DFT results

crystal & symmetry & case & experimental value & method & remark & result \\
\hline
ordered Cd$_{0.5}$Zn$_{0.5}$S & I$\bar{4}$2d & - & - & r²SCAN+rVV10 & - & ΔH$_f$ -0.87 eV/atom \\
rubidium indium phosphide (RbInP) & C2/m & - & - & ensemble Monte Carlo (on r²SCAN's valleys corrected by HSE06) & with couplings borrowed from higher states, with the atoms held under strain & MC-simulated electron mobility μ$_n$ along the applied field 230 cm²/Vs; average electron velocity over the first 50 nm at 100 kV/cm 1.43 10⁷ cm/s \\
thorium vanadium nitride (Th$_2$VN$_3$) & Immm & - & - & DFT-r2SCAN & - & shear modulus 113 GPa; Young's modulus E 284 GPa \\
iridium aluminum silicide (IrAlSi$_6$) & R$\bar{3}$ & - & - & DFT-r2SCAN & - & ΔH$_f$ 0.15 eV/atom \\
(01$\bar{1}$4) ordered Ba$_{0.5}$Ca$_{0.5}$Mg$_2$Bi$_2$ surface & P$\bar{3}$m1 & - & - & DFT-r2SCAN & - & γ$_{surf}$ 0.53 J m⁻² \\
chalcopyrite CdSnAs2 & I-42d & - & band gap = 0.26 eV (chalcopyrite, 298 K), density = 5.71 g/cm³ (chalcopyrite, 298 K) & HSE06+D3 & - & calculated direct band gap 0.43 eV; mass density 5.83 g/cc; energy relative to the most stable decomposition products -29 meV atom⁻¹ \\
cobalt telluride (CoTe) & P6$_3$/mmc & - & - & r²SCAN, Reuss's bound at 300 K & - & bulk modulus in the Reuss approximation at T = 300 K from the r2SCAN meta-GGA 74.8 GPa \\
Li$_{24}$B$_3$As$_3$(PO$_4$)$_8$ & P321 & - & - & r²SCAN+rVV10 & - & mass density 2.57 g/cc; energy relative to the most stable decomposition products 108 meV atom⁻¹; cohesive energy 4.97 eV/atom \\
tetragonal LiInO$_2$ & - & - & - & G0W0 from r²SCAN (with r²SCAN's spin-orbit coupling added) & - & calculated spin-orbit-corrected G0W0 minimum direct gap 4.57 eV; smallest vertical gap minus band gap by single-shot GW including spin-orbit effects 0.64 eV \\
zinc tungsten nitride (ZnWN$_2$) & P6$_3$/mmc & - & - & AMSET without the carriers' screening of phonons (r²SCAN's bands fitted to HSE06's, with spin-orbit coupling) & - & fraction of hole scattering due to polar phonons in the pure crystal at 600 K 99 %; p-type power factor anisotropy at 600 K (AMSET, best-axis peak over worst-axis value at the same doping) 1.2; doping-optimised p-type AMSET power factor along the most favourable axis at 600 K 8.5 μW/(cm K²); hole conductivity σ$_p$ from AMSET (10¹⁹ holes/cm³, 600 K) 30 S/cm; hole mobility at p = 10¹⁹ cm⁻³ and 600 K (AMSET) 19 cm²/Vs \\
LiMgBeBC$_2$ & Pmma & - & - & DFT-r2SCAN & - & atomic volume 8.5 Å3/atom \\
ZnGeTe2 & P3m1 & - & - & G0W0 from r²SCAN & - & hole Fermi-surface complexity factor from one-shot GW 5.0; m$_h$* (G0W0, lightest direction) 0.38 m₀; maximum directional hole effective mass (G₀W₀) 0.94 m₀; assured N$_v$*K* for holes from single-shot GW 5.0; assured DOS mass m$_d$* for holes from G₀W₀ 1.40 m₀ \\
ReAlSi & P4/nmm & start: r²SCAN & - & G0W0 from r²SCAN & - & lowest direct r2SCAN+G0W0 bandgap 1.46 eV; r2SCAN-based G0W0 direct–fundamental gap difference 0.72 eV \\
potassium gold aluminum telluride (K$_2$AuAl$_3$Te$_6$) & C2/c & temperature: 300 & - & Boltzmann equation in r²SCAN & - & directionally averaged lattice thermal conductivity κ$_L$ at 300 K from the r2SCAN phonon BTE 0.38 W m-1 K-1; smallest principal value of the lattice thermal conductivity tensor at 300 K from the Boltzmann transport equation with r²SCAN 0.24 W m-1 K-1; lattice thermal conductivity anisotropy ratio κ$_{max}$/κ$_{min}$ at 300 K (BTE, r2SCAN) 1.97; mean fractional phonon linewidth ⟨Γ/ω⟩ at T = 300 K from r²SCAN 5.2 %; r2SCAN coherence fraction κ$_C$/(κ$_P$ + κ$_C$) at 300 K 42 % \\
Cs$_2$RbAsTe$_3$ & C2/c & - & - & r²SCAN+rVV10 & - & K$_0$ 13 GPa \\
tantalum copper silicide (TaCuSi) & P4/nmm & (1 1 0)-oriented surface & - & DFT-r2SCAN & - & WF 4.50 eV \\
CuCmO2 & R-3m & - & - & harmonic phonons (r²SCAN+U, with PBEsol+U's Born charges) & - & phonon ω$_{max}$ (r2SCAN+U) 711 cm-1 \\
c-BP & - & - & - & PBEsol, with HSE06's band energies & - & percentage of hole resistivity due to acoustic phonon scattering (rounded to the nearest 5%) 55 %; τ$_m$ (holes) 270 fs; hole mobility along the highest-mobility axis (full matrix elements) 1100 cm²/Vs; thermopower magnitude at a hole density of 10¹⁸ cm⁻³ from the same model 440 μV K⁻¹; density of states effective mass m*$_d$ of holes from HSE06 bands 0.92 m₀; hole mobility weighted by the density-of-states effective mass to the power 3/2 940 cm²/Vs \\
molybdenum chromium boride (MoCrB$_2$) & Amm2 & (0 0 1)-oriented surface & - & DFT-r2SCAN & - & γ$_{surf}$ 2.87 J m⁻² \\
delafossite CuGaO$_2$ & R$\bar{3}$m & - & - & DFT-r2SCAN & - & net spin moment 0.00 μ_B/atom \\
strontium selenide (SrSe$_3$) & P4/n & - & - & r²SCAN+rVV10 & - & K$_0$ 40 GPa \\
Rb$_3$Ca$_2$VMo$_2$O$_{12}$ & C2/c & - & - & an optimally tuned hybrid (PBE-based) & - & optimally tuned short-range exact-exchange fraction 28.6 %; spread of the WF selected for tuning 4.45 Å² \\
KSb$_3$S$_5$ & P2$_1$/c & - & - & r²SCAN+rVV10 & - & wavenumber of the lowest optical phonon at the Γ point 29 cm-1; highest Γ-point phonon frequency including LO–TO splitting 360 cm-1; static birefringence 3.97; lowest polar transverse optical phonon frequency ω$_{TO}$ 45 cm-1 \\
AgC4N3 & Ima2 & (031) surface & - & r²SCAN+rVV10 & perhaps lowered by a distortion & γ$_{surf}$ 0.38 J m⁻² \\